Simulation summary

crystal; space group; method; remark; refractive index at 589 nm
Pd2PtFeMn2; P4mm, #99; r²SCAN; "not the ground state; doubtful: two programs disagree under PBEsol"; 2.293